First-principles data

gaseous GaHEt, name: ethylhydridogallium; binary-encounter-Bethe (BEB) theory on Hartree-Fock orbitals with an ωB97M-V threshold (remark: this method missed its lab check); σ_max (total electron-impact ionization): 9.47 Å²
gaseous BF2(NH2), name: aminodifluoroborane; binary-encounter-Bethe (BEB) theory on G0W0 levels//ωB97X-D3(BJ) (remark: this method missed its lab check); σ_max (total electron-impact ionization): 6.28 Å²
gaseous TaCl4, name: tantalum tetrachloride; binary-encounter-Bethe (BEB) theory on G0W0 levels//ωB97X-D3(BJ) (remark: not checked against measurements); σ_max (total electron-impact ionization): 18.0 Å²; electron kinetic energy at the ionisation cross-section peak (E_peak): 68 eV
gaseous IrCl3, name: iridium trichloride; binary-encounter-Bethe (BEB) theory on G0W0 levels//ωB97X-D3(BJ) (remark: not checked against measurements); σ_max (total electron-impact ionization): 16.2 Å²; electron kinetic energy at the ionisation cross-section peak (E_peak): 70 eV
gaseous InO, name: indium monoxide; binary-encounter-Bethe (BEB) theory on Hartree-Fock orbitals with an ωB97M-V threshold (remark: this method missed its lab check); σ_max (total electron-impact ionization): 5.53 Å²
gaseous RuCl2(CO)3, name: tricarbonyldichlororuthenium; binary-encounter-Bethe (BEB) theory on G0W0 levels//ωB97X-D3(BJ) (remark: not checked against measurements); σ_max (total electron-impact ionization): 21.0 Å²; electron kinetic energy at the ionisation cross-section peak (E_peak): 80 eV
gaseous HfF2(NH3), name: amminedifluorohafnium; binary-encounter-Bethe (BEB) theory on G0W0 levels//ωB97X-D3(BJ) (remark: not checked against measurements; the spin-orbit correction may lower a closed shell slightly too much); σ_max (total electron-impact ionization): 11.1 Å²; electron kinetic energy at the ionisation cross-section peak (E_peak): 76 eV
gaseous SnF3I, name: trifluoroiodotin; binary-encounter-Bethe (BEB) theory on G0W0 levels//ωB97X-D3(BJ) (remark: this method missed its lab check); σ_max (total electron-impact ionization): 10.8 Å²
gaseous SnCl2(NH2)2, name: diamidodichlorotin; binary-encounter-Bethe (BEB) theory on G0W0 levels//ωB97X-D3(BJ) (remark: this method missed its lab check); σ_max (total electron-impact ionization): 15.8 Å²
gaseous GeF4(SMe2), name: (dimethyl sulfide)tetrafluorogermanium; binary-encounter-Bethe (BEB) theory on G0W0 levels//ωB97X-D3(BJ) (remark: this method missed its lab check); σ_max (total electron-impact ionization): 16.3 Å²
gaseous Ga(OH)(Me-amd)2, name: bis(N,N'-dimethylacetamidinato)(hydroxo)gallium; binary-encounter-Bethe (BEB) theory on G0W0 levels//ωB97X-D3(BJ) (remark: this method missed its lab check); σ_max (total electron-impact ionization): 37.0 Å²
gaseous SnCl2(NEtMe), name: dichloro(ethylmethylamido)tin; binary-encounter-Bethe (BEB) theory on Hartree-Fock orbitals with an ωB97M-V threshold (remark: this method missed its lab check); σ_max (total electron-impact ionization): 19.9 Å²
gaseous LaCl2, name: lanthanum dichloride; binary-encounter-Bethe (BEB) theory on G0W0 levels//ωB97X-D3(BJ) (remark: not checked against measurements); σ_max (total electron-impact ionization): 13.9 Å²; electron kinetic energy at the ionisation cross-section peak (E_peak): 60 eV
gaseous LiCp, name: (cyclopentadienyl)lithium; binary-encounter-Bethe (BEB) theory on Hartree-Fock orbitals with an ωB97M-V threshold (remark: this method missed its lab check); σ_max (total electron-impact ionization): 13.2 Å²
gaseous Ga(OSiH3), name: (siloxo)gallium; binary-encounter-Bethe (BEB) theory on Hartree-Fock orbitals with an ωB97M-V threshold (remark: this method missed its lab check); σ_max (total electron-impact ionization): 8.29 Å²
gaseous BOF, name: fluorooxoboron; binary-encounter-Bethe (BEB) theory on G0W0 levels//ωB97X-D3(BJ) (remark: this method missed its lab check); σ_max (total electron-impact ionization): 4.08 Å²
gaseous C2F5I, name: pentafluoroiodoethane; binary-encounter-Bethe (BEB) theory on Hartree-Fock orbitals with an ωB97M-V threshold (remark: this method missed its lab check); σ_max (total electron-impact ionization): 11.5 Å²
gaseous CoCl, name: cobalt monochloride; binary-encounter-Bethe (BEB) theory on G0W0 levels//ωB97X-D3(BJ) (remark: not checked against measurements); σ_max (total electron-impact ionization): 7.60 Å²; electron kinetic energy at the ionisation cross-section peak (E_peak): 92 eV
gaseous Al(CF3), name: (trifluoromethyl)aluminium; binary-encounter-Bethe (BEB) theory on Hartree-Fock orbitals with an ωB97M-V threshold (remark: this method missed its lab check); σ_max (total electron-impact ionization): 7.27 Å²
gaseous TiCl4(OH2), name: aquatetrachlorotitanium; binary-encounter-Bethe (BEB) theory on G0W0 levels//ωB97X-D3(BJ) (remark: not checked against measurements); σ_max (total electron-impact ionization): 19.6 Å²; electron kinetic energy at the ionisation cross-section peak (E_peak): 72 eV
gaseous BH3(PH3), name: trihydrido(phosphine)boron; binary-encounter-Bethe (BEB) theory on Hartree-Fock orbitals with an ωB97M-V threshold (remark: this method missed its lab check); σ_max (total electron-impact ionization): 8.20 Å²
gaseous Se(SiMe3)F, name: fluoro(trimethylsilyl)selenium; binary-encounter-Bethe (BEB) theory on G0W0 levels//ωB97X-D3(BJ) (remark: this method missed its lab check); σ_max (total electron-impact ionization): 17.9 Å²
gaseous IrMe(CO), name: carbonyl(methyl)iridium; binary-encounter-Bethe (BEB) theory on G0W0 levels//ωB97X-D3(BJ) (remark: not checked against measurements); σ_max (total electron-impact ionization): 14.4 Å²; electron kinetic energy at the ionisation cross-section peak (E_peak): 72 eV
gaseous BCl2(NH3), name: amminedichloroboron; binary-encounter-Bethe (BEB) theory on G0W0 levels//ωB97X-D3(BJ) (remark: this method missed its lab check); σ_max (total electron-impact ionization): 12.9 Å²